First-principles data

We ran DFT-r2SCAN on inverse spinel Fe2NiO4 [Imma, no. 74] and found that its calculated smallest direct band-gap energy Eg,dir is 0.93 eV.
We ran HSE06+D3 on Al2MnO4 spinel [Fd-3m, no. 227] (remark: D3 may have made this false) and found that its calculated smallest direct band-gap energy Eg,dir is 4.71 eV.